Simulation summary

At the DFT (LDA) level, MnCo2Ge [Fm-3m] (+1.5% biaxial strain in the (001) plane) shows a volume of 11.1 Å³/atom.
At the DFT-PBEsol level, Co5Pt2 [C2/m] shows a volume of 12.0 Å³/atom.
At the DFT-PBEsol level, AgInSn [P4mm] (4 GPa) shows a volume of 21.2 Å³/atom.
At the rVV10 level, NbVS2Se2 [P-3m1] shows a volume of 20.3 Å³/atom.